tetragonal lithium indium gallium telluride (Li2InGaTe4) in I-42m, No. 121 by OFR2 → hole conductivity effective mass (directional harmonic mean) 0.361 m_e
Mg2Be3S2Se3 in R3m by PBEsol → hole conductivity effective mass (directional harmonic mean) 0.622 m_e
orthorhombic SnGeSi4 in Imm2, No. 44 by mTASK → hole conductivity effective mass (directional harmonic mean) 0.181 m_e
MnZn3Se4 in P-42m by HISS → hole conductivity effective mass (directional harmonic mean) 0.406 m_e, largest single-site spin moment (m_max) 4.574 μB
tetragonal BeLi2SiTe4 in I-4, No. 82 by LDA → hole conductivity effective mass (directional harmonic mean) 0.351 m_e
monoclinic Rb3La3S3Te2Se in Cm, No. 8 by r²SCAN+SOC → hole conductivity effective mass (directional harmonic mean) 0.754 m_e
orthorhombic calcium lead hafnium oxide (CaPbHf2O6) in Imm2, No. 44 by PBEsol → hole conductivity effective mass (directional harmonic mean) 1.676 m_e
orthorhombic Ga3AlBP5 in Imm2, No. 44 by PBEsol → hole conductivity effective mass (directional harmonic mean) 0.252 m_e, GH 58.46 GPa, VRH-averaged elastic modulus E 145.8 GPa, Poisson's ratio from the Hill-averaged bulk and shear moduli 0.247, Vickers hardness predicted by an empirical model 8.827 GPa
Al2Si2S5O in Cm by AM05 → hole conductivity effective mass (directional harmonic mean) 0.590 m_e
rhombohedral indium scandium aluminum oxide (In2ScAlO6) in R-3, No. 148 by r²SCAN+rVV10 → hole conductivity effective mass (directional harmonic mean) 2.166 m_e
Ca2CdWO6 in R3 by PBEsol (remark: doubtful) → hole conductivity effective mass (directional harmonic mean) 3.250 m_e
tetragonal Ba3Sc2Cu2O5Te2 in I4/mmm, No. 139 by LDA → hole conductivity effective mass (directional harmonic mean) 0.452 m_e
Ca6SeTe5 in C2/m by PBEsol → hole conductivity effective mass (directional harmonic mean) 0.317 m_e, GH 26.67 GPa, VRH-averaged elastic modulus E 66.04 GPa, Poisson's ratio from the Hill-averaged bulk and shear moduli 0.238, polycrystalline P-wave velocity 4.201 km/s, S-wave velocity of the polycrystalline material 2.463 km/s
cubic Ti-Au-Ga compound TiAuGa in F-43m, No. 216 by LMBJ (remark: doubtful) → hole conductivity effective mass (directional harmonic mean) 0.974 m_e
tetragonal barium strontium sulfide (BaSr3S4) in P4/mmm, No. 123 by PBEsol → hole conductivity effective mass (directional harmonic mean) 0.515 m_e, GH 31.48 GPa, VRH-averaged elastic modulus E 78.33 GPa, c11 90.35 GPa, c12 44.30 GPa
rhombohedral sodium barium arsenide (Na4BaAs2) in R-3m, No. 166 by PBEsol → hole conductivity effective mass (directional harmonic mean) 0.612 m_e, GH 17.67 GPa, VRH-averaged elastic modulus E 43.82 GPa, c11 59.63 GPa, c12 19.64 GPa
tetragonal mercury cadmium zinc selenide (HgCdZn6Se8) in P-42m, No. 111 by LMBJ → hole conductivity effective mass (directional harmonic mean) 0.402 m_e
monoclinic Be2Si2P3Sb in C2, No. 5 by TASK → hole conductivity effective mass (directional harmonic mean) 0.292 m_e
rhombohedral Sr2TeBr2 in R-3m, No. 166 by rVV10 → hole conductivity effective mass (directional harmonic mean) 0.669 m_e, GH 10.42 GPa, VRH-averaged elastic modulus E 26.77 GPa, c11 45.36 GPa, c12 13.98 GPa
Mg2AlBiO6 in R3 by AM05 (remark: doubtful) → hole conductivity effective mass (directional harmonic mean) 2.229 m_e
triclinic KAgCaSeS in P-1, No. 2 by SOGGA → hole conductivity effective mass (directional harmonic mean) 1.943 m_e
monoclinic Ag2HgSiSTe3 in Cm, No. 8 by PBEsol+U → hole conductivity effective mass (directional harmonic mean) 0.144 m_e
tetragonal Ti3Pt3Ge2Pb in I-4m2, No. 119 by mBJ → hole conductivity effective mass (directional harmonic mean) 0.649 m_e
trigonal magnesium zinc mercury sulfide (Mg3Zn2HgS6) in P3m1, No. 156 by optB86b-vdW → hole conductivity effective mass (directional harmonic mean) 0.499 m_e